formula; case; theory; remark; isotropic ¹¹⁵In hyperfine coupling [MHz]; principal ¹¹⁵In hyperfine value (smallest in size) [MHz]; principal ¹¹⁵In hyperfine value (middle in size) [MHz]; principal ¹¹⁵In hyperfine value (largest in size) [MHz]
amorphous In-Zn oxide (In:Zn = 1:5); "In atom (neighbours O at 2.07, 2.08, 2.12, 2.20 and 2.21 Å; nearest metal Zn at 2.89 Å; 4.27 Å from the defect) at interstitial H (charge 0; as H on metal; nearest metals Zn at 1.7 Å, Zn at 1.7 Å, In at 2.8 Å, Zn at 3.0 Å and In at 3.0 Å)"; r2SCAN; "a learned potential made the glass; the structure isn't a minimum in HSE06; this method's Ga and In couplings were 30 to 70% too small in two measured radicals; the isotropic part lacks core polarization; this form is never the stable one in HSE06"; -37.8; -34.6; -38.6; -40.2
low-density amorphous InGaZnO4 (5.53 g/cm³); "In atom (neighbours O at 2.05, 2.09, 2.16 and 2.21 Å; nearest metal Ga at 3.13 Å; 2.09 Å from the defect) at an O vacancy (charge +1; the missing O was bonded to 1 In, 1 Ga and 1 Zn; nearest metals Ga at 1.9 Å, In at 2.1 Å, Zn at 2.7 Å, Zn at 2.8 Å and Zn at 3.4 Å)"; r2SCAN; "not checked against measurements; a learned potential made the glass; it may ionize in a larger cell; this method's Ga and In couplings were 30 to 70% too small in two measured radicals; the isotropic part lacks core polarization; this form is never the stable one in HSE06"; 943; 912; 915; 1003
amorphous In-Ga oxide (In:Ga = 1:1); "In atom (neighbours O at 2.04, 2.07, 2.09 and 2.10 Å; nearest metal Ga at 3.17 Å; 2.56 Å from the defect) at an O vacancy (charge +1; the missing O was bonded to 3 In and 1 Ga; nearest metals In at 1.9 Å, In at 2.1 Å, Ga at 2.4 Å, In at 2.6 Å and In at 3.8 Å)"; r2SCAN; "not checked against measurements; a learned potential made the glass; this method's Ga and In couplings were 30 to 70% too small in two measured radicals; the isotropic part lacks core polarization; this form is never the stable one in HSE06"; 94.0; 88.0; 89.0; 104
amorphous mixed oxide of indium, gallium and zinc in the atomic proportions 3:2:1; "In atom (neighbours O at 2.05, 2.06, 2.07 and 2.08 Å; nearest metal Zn at 3.11 Å; 4.8 Å from the defect) at an O vacancy (charge +1; the missing O was bonded to 1 In and 2 Ga; nearest metals Ga at 1.8 Å, Ga at 2.1 Å, In at 2.6 Å, Ga at 3.3 Å and Zn at 3.6 Å)"; LAK on r2SCAN geometries; "not checked against measurements; a learned potential made the glass; it may ionize in a larger cell; the isotropic part lacks core polarization; this form is never the stable one in HSE06"; 104; 102; 102; 107
In2O3 in the amorphous phase; "In atom (neighbours O at 2.04, 2.05, 2.07 and 2.14 Å; nearest metal In at 3.38 Å; 2.38 Å from the defect) at an O vacancy (charge +1; the missing O was bonded to 4 In; nearest metals In at 2.0 Å, In at 2.3 Å, In at 2.4 Å, In at 2.8 Å and In at 4.0 Å)"; r2SCAN; "not checked against measurements; a learned potential made the glass; it may ionize in a larger cell; this method's Ga and In couplings were 30 to 70% too small in two measured radicals; the isotropic part lacks core polarization; this form is never the stable one in HSE06"; 100; 94.0; 96.0; 109
amorphous mixed oxide of indium, gallium and zinc in the atomic proportions 1:1:2; "In atom (neighbours O at 2.10, 2.14, 2.20, 2.26, 2.27 and 2.31 Å; nearest metal Zn at 3.28 Å; 4.74 Å from the defect) at an O vacancy (charge +1; the missing O was bonded to 1 In, 1 Ga and 2 Zn; nearest metals Ga at 1.7 Å, Zn at 2.2 Å, In at 2.4 Å, Zn at 2.9 Å and Ga at 3.2 Å)"; HSE06 on r2SCAN geometries; "not checked against measurements; a learned potential made the glass; this method's Ga and In couplings were 30 to 70% too small in two measured radicals; the isotropic part lacks core polarization; this form is never the stable one in HSE06"; 60.7; 57.7; 58.2; 66.2
amorphous mixed oxide of indium, gallium and zinc in the atomic proportions 3:1:1; "In atom (neighbours O at 2.08, 2.08, 2.11, 2.28, 2.37 and 2.60 Å; nearest metal Zn at 3.09 Å; 4.84 Å from the defect) at an O vacancy (charge +1; the missing O was bonded to 2 In and 1 Ga; nearest metals Ga at 1.8 Å, In at 2.0 Å, In at 2.9 Å, In at 3.3 Å and Zn at 3.3 Å)"; r2SCAN; "not checked against measurements; a learned potential made the glass; this method's Ga and In couplings were 30 to 70% too small in two measured radicals; the isotropic part lacks core polarization; this form is never the stable one in HSE06"; 143; 142; 142; 146
amorphous mixed oxide of indium, gallium and zinc in the atomic proportions 1:2:1; "In atom (neighbours O at 2.06, 2.14, 2.15, 2.18, 2.27 and 2.43 Å; nearest metal Zn at 3.11 Å; 4.31 Å from the defect) at an O vacancy (charge +1; the missing O was bonded to 3 Ga; nearest metals Ga at 1.7 Å, Ga at 2.7 Å, Ga at 3.2 Å, Zn at 3.3 Å and Zn at 3.4 Å)"; HSE06 on r2SCAN geometries; "not checked against measurements; a learned potential made the glass; this method's Ga and In couplings were 30 to 70% too small in two measured radicals; the isotropic part lacks core polarization; this form is never the stable one in HSE06"; 65.3; 64.4; 65.1; 66.3
amorphous In-Ga oxide (In:Ga = 1:2); "In atom (neighbours O at 2.09, 2.10, 2.16, 2.16 and 2.19 Å; nearest metal Ga at 3.33 Å; 4.75 Å from the defect) at an O vacancy (charge +1; the missing O was bonded to 1 In and 2 Ga; nearest metals Ga at 1.8 Å, Ga at 1.9 Å, In at 2.0 Å, Ga at 3.0 Å and Ga at 3.3 Å)"; r2SCAN; "not checked against measurements; a learned potential made the glass; this method's Ga and In couplings were 30 to 70% too small in two measured radicals; the isotropic part lacks core polarization; this form is never the stable one in HSE06"; 80.0; 78.6; 79.0; 82.5
amorphous mixed oxide of indium, gallium and zinc in the atomic proportions 4:1:1; "In atom (neighbours O at 2.14, 2.15, 2.18, 2.22 and 2.48 Å; nearest metal Zn at 2.90 Å; 5.97 Å from the defect) at an O vacancy holding one H (charge 0; as H on metal; the missing O was bonded to 3 In and 1 Zn; nearest metals Zn at 1.6 Å, In at 2.1 Å, In at 2.2 Å, In at 3.6 Å and In at 3.6 Å)"; r2SCAN; "not checked against measurements; a learned potential made the glass; this method's Ga and In couplings were 30 to 70% too small in two measured radicals; the isotropic part lacks core polarization; this form is never the stable one in HSE06"; 476; 442; 443; 542
In-Zn-O in the amorphous phase (In:Zn at. ratio 1:2); "In atom (neighbours O at 2.04, 2.05, 2.08 and 2.10 Å; nearest metal Zn at 3.05 Å; 2.53 Å from the defect) at an O vacancy (charge +1; the missing O was bonded to 4 In; nearest metals In at 1.9 Å, In at 2.1 Å, In at 2.5 Å, Zn at 2.9 Å and In at 2.9 Å)"; r2SCAN; "not checked against measurements; a learned potential made the glass; it may ionize in a larger cell; this method's Ga and In couplings were 30 to 70% too small in two measured radicals; the isotropic part lacks core polarization; this form is never the stable one in HSE06"; 52.2; 51.0; 51.1; 54.5
amorphous mixed oxide of indium, gallium and zinc in the atomic proportions 4:2:3; "In atom (neighbours O at 2.11, 2.14, 2.30, 2.35, 2.39 and 2.56 Å; nearest metal Ga at 3.03 Å; 2.07 Å from the defect) at an O vacancy (charge +1; the missing O was bonded to 2 In and 1 Ga; nearest metals Ga at 1.7 Å, In at 2.0 Å, In at 2.1 Å, In at 3.1 Å and Ga at 3.2 Å)"; HSE06 on r2SCAN geometries; "not checked against measurements; a learned potential made the glass; this method's Ga and In couplings were 30 to 70% too small in two measured radicals; the isotropic part lacks core polarization; this form is never the stable one in HSE06"; 1097; 1051; 1052; 1187
amorphous In-Ga-Zn oxide (In:Ga:Zn = 1:4:1); "In atom (neighbours O at 2.08, 2.21, 2.25, 2.27 and 2.30 Å; nearest metal Ga at 2.76 Å; 2.13 Å from the defect) with the most spin in its sphere at an O vacancy (charge +1; the missing O was bonded to 1 In, 2 Ga and 1 Zn; nearest metals In at 2.1 Å, Ga at 2.4 Å, Zn at 2.6 Å, Ga at 2.8 Å and Zn at 3.2 Å)"; LAK on r2SCAN geometries; "not checked against measurements; a learned potential made the glass; the isotropic part lacks core polarization; this form is never the stable one in HSE06"; 3669; 3575; 3579; 3853
amorphous mixed oxide of indium, gallium and zinc in the atomic proportions 2:3:1; "In atom (neighbours O at 2.08, 2.09, 2.11, 2.16 and 2.17 Å; nearest metal Ga at 3.10 Å; 4.34 Å from the defect) at an O vacancy (charge +1; the missing O was bonded to 2 In and 1 Ga; nearest metals Ga at 1.8 Å, In at 2.5 Å, In at 2.5 Å, Zn at 2.9 Å and Ga at 3.0 Å)"; LAK on r2SCAN geometries; "not checked against measurements; a learned potential made the glass; it may ionize in a larger cell; the isotropic part lacks core polarization; this form is never the stable one in HSE06"; 102; 101; 101; 106
In-Zn-O in the amorphous phase (In:Zn at. ratio 2:1); "In atom (neighbours O at 2.09, 2.11, 2.16, 2.20 and 2.25 Å; nearest metal In at 3.20 Å; 3.62 Å from the defect) at an O vacancy holding one H (charge 0; as H on metal; the missing O was bonded to 3 In; nearest metals In at 2.0 Å, In at 2.0 Å, In at 2.7 Å, In at 3.4 Å and In at 3.5 Å)"; LAK on r2SCAN geometries; "not checked against measurements; a learned potential made the glass; it may ionize in a larger cell; the isotropic part lacks core polarization; this form is never the stable one in HSE06"; 44.3; 42.3; 42.7; 47.8
In-Zn-O in the amorphous phase (In:Zn at. ratio 5:1); "In atom (neighbours O at 2.15, 2.16, 2.18, 2.20, 2.22 and 2.27 Å; nearest metal In at 3.04 Å; 5.94 Å from the defect) at an O vacancy holding one H (charge 0; as H on metal; the missing O was bonded to 3 In and 1 Zn; nearest metals Zn at 2.1 Å, In at 2.1 Å, In at 2.2 Å, In at 2.4 Å and In at 3.4 Å)"; r2SCAN; "not checked against measurements; a learned potential made the glass; it may ionize in a larger cell; this method's Ga and In couplings were 30 to 70% too small in two measured radicals; the isotropic part lacks core polarization; this form is never the stable one in HSE06"; 47.7; 47.0; 47.4; 48.8